DFT results

formula, space group, functional, formation energy [eV per atom]
Mn6Ga2Al5Sn, P4/nmm, r²SCAN, -0.24
Na5Li(C2O4)3, P-1, r2SCAN+rVV10, -1.68
Pb2Ac2O7, Fd-3m, r2SCAN+rVV10, -2.37
W16Mo15Ru, Cm, r²SCAN, 0.03